| crystal | case | functional | remark | result |
|---|---|---|---|---|
| glassy In$_2$O$_3$ | In atom (bonded to 6 O; 2.60 Å from the defect) at interstitial H (charge -1; as a hydroxyl; nearest metals In at 2.5 Å, In at 2.6 Å, In at 2.8 Å, In at 2.9 Å and In at 3.3 Å) | LAK on r²SCAN geometries | such values missed their lab check, which had only other elements; a learned potential made the glass; it may ionize in a larger cell; metals trap two of the electrons, and in HSE06 such forms are almost never as stable as charge +1 | ¹¹⁵In quadrupole coupling C_Q (eQV_zz/h) -204 MHz |
| In-Ga-Zn oxide (amorphous, 3:2:1 metal atomic ratio) | In atom (with a share of the trapped electrons; neighbours O at 2.15, 2.23, 2.23 and 2.33 Å; nearest metal Zn at 2.97 Å; 1.74 Å from the defect) at an O vacancy (charge 0; the missing O was bonded to 1 In, 1 Ga and 2 Zn; nearest metals In at 1.7 Å, Zn at 1.9 Å, Zn at 2.2 Å, Ga at 2.6 Å and In at 3.6 Å) | LAK on r²SCAN geometries | such values missed their lab check, which had only other elements; a learned potential made the glass; includes a lasting rearrangement of the glass | ¹¹⁵In quadrupole coupling C_Q (eQV_zz/h) -196 MHz; η (EFG) 0.19 |
| amorphous In-Ga-Zn oxide (In:Ga:Zn = 3:1:1) | In atom (bonded to 6 O; 3.53 Å from the defect) at an O vacancy (charge 0; the missing O was bonded to 1 In and 2 Ga; nearest metals In at 1.5 Å, Ga at 1.6 Å, Ga at 2.4 Å, Zn at 2.7 Å and In at 3.4 Å) | LAK on r²SCAN geometries | such values missed their lab check, which had only other elements; a learned potential made the glass | ¹¹⁵In quadrupole coupling C_Q (eQV_zz/h) -231 MHz |
| amorphous ternary oxide containing indium and gallium in a mole ratio of 1 to 1 | In atom (bonded to 6 O at 2.07 to 2.53 Å), pristine structure from quench run 7 | r²SCAN with semicore states | such values missed their lab check, which had only other elements; a learned potential made the glass | ¹¹⁵In quadrupole coupling C_Q (eQV_zz/h) 303 MHz |
| amorphous ternary oxide containing indium and zinc in a mole ratio of 2 to 1 | In atom (bonded to 5 O at 2.11 to 2.16 Å), pristine structure from quench run 5 | r²SCAN with semicore states | such values missed their lab check, which had only other elements; a learned potential made the glass | ¹¹⁵In quadrupole coupling C_Q (eQV_zz/h) -195 MHz |
| In-Ga-Zn oxide (amorphous, 2:3:1 metal atomic ratio) | In atom (with a share of the trapped electrons; neighbours O at 2.31, 2.39, 2.41 and 2.45 Å; nearest metal Ga at 3.32 Å; 2.78 Å from the defect) at interstitial H (charge -1; as a hydroxyl; nearest metals Zn at 2.4 Å, Ga at 2.6 Å, In at 2.7 Å, In at 2.8 Å and Ga at 3.0 Å) | HSE06 on r²SCAN geometries | such values missed their lab check, which had only other elements; a learned potential made the glass; it may ionize in a larger cell; metals trap two of the electrons, and in HSE06 such forms are almost never as stable as charge +1 | ¹¹⁵In quadrupole coupling C_Q (eQV_zz/h) 147 MHz; η (EFG) 0.60 |
| amorphous In-Ga oxide (In:Ga = 3:1) | In atom (with a share of the trapped electrons; neighbours O at 2.18, 2.24, 2.29 and 2.33 Å; nearest metal In at 3.00 Å; 2.67 Å from the defect) at an O vacancy holding one H (charge -1; as H on metal; the missing O was bonded to 3 In and 1 Ga; nearest metals In at 2.1 Å, In at 2.2 Å, Ga at 2.5 Å, In at 2.7 Å and In at 3.6 Å) | LAK on r²SCAN geometries | such values missed their lab check, which had only other elements; a learned potential made the glass; it may ionize in a larger cell; metals trap two of the electrons, and in HSE06 such forms are almost never as stable as charge +1; the sign means little, as η is near 1 | ¹¹⁵In quadrupole coupling C_Q (eQV_zz/h) -158 MHz; η (EFG) 0.88 |
| In-Ga-Zn oxide (amorphous, 10:1:1 metal atomic ratio) | In atom (bonded to 5 O; to 6 O without the defect; 2.31 Å from the defect) at an O vacancy (charge 0; the missing O was bonded to 2 In and 1 Ga; nearest metals Ga at 1.5 Å, In at 1.6 Å, In at 2.3 Å, In at 3.2 Å and In at 3.5 Å) | HSE06 on r²SCAN geometries | such values missed their lab check, which had only other elements; a learned potential made the glass | ¹¹⁵In quadrupole coupling C_Q (eQV_zz/h) 243 MHz |
| amorphous In-Ga oxide (In:Ga = 2:1) | In atom (bonded to 5 O; 3.84 Å from the defect) at interstitial H (charge -1; as a hydroxyl; nearest metals Ga at 2.6 Å, In at 2.7 Å, In at 2.7 Å, In at 2.8 Å and Ga at 3.0 Å) | HSE06 on r²SCAN geometries | such values missed their lab check, which had only other elements; a learned potential made the glass; it may ionize in a larger cell; metals trap two of the electrons, and in HSE06 such forms are almost never as stable as charge +1 | ¹¹⁵In quadrupole coupling C_Q (eQV_zz/h) -342 MHz |
| a-InGaZnO$_4$ model prepared by cooling at 3 K/ps | In atom (neighbours O at 2.11, 2.14, 2.18 and 2.27 Å; H at 1.76 Å; nearest metal Zn at 2.91 Å; 1.76 Å from the defect) at an O vacancy holding two H (charge 0; as two H on metals; the missing O was bonded to 2 In and 2 Zn; nearest metals In at 2.0 Å, Zn at 2.0 Å, Zn at 2.2 Å, In at 2.7 Å and Ga at 3.3 Å) | DFT-r2SCAN | such values missed their lab check, which had only other elements; a learned potential made the glass; the sign means little, as η is near 1 | ¹¹⁵In quadrupole coupling C_Q (eQV_zz/h) 389 MHz; η (EFG) 0.93 |
| amorphous ternary oxide containing indium and zinc in a mole ratio of 1 to 1 | In atom (bonded to 5 O; 3.85 Å from the defect) at an O vacancy holding one H (charge -1; as H on metal; the missing O was bonded to 1 In and 2 Zn; nearest metals Zn at 1.8 Å, In at 2.4 Å, Zn at 2.4 Å, In at 3.4 Å and Zn at 3.7 Å) | DFT-r2SCAN | such values missed their lab check, which had only other elements; a learned potential made the glass; it may ionize in a larger cell; metals trap two of the electrons, and in HSE06 such forms are almost never as stable as charge +1 | ¹¹⁵In quadrupole coupling C_Q (eQV_zz/h) 197 MHz; η (EFG) 0.73 |
| amorphous ternary oxide containing indium and zinc in a mole ratio of 5 to 1 | In atom (bonded to 5 O at 2.11 to 2.22 Å), pristine structure from quench run 7 | LAK on r²SCAN geometries | such values missed their lab check, which had only other elements; a learned potential made the glass | ¹¹⁵In quadrupole coupling C_Q (eQV_zz/h) 111 MHz |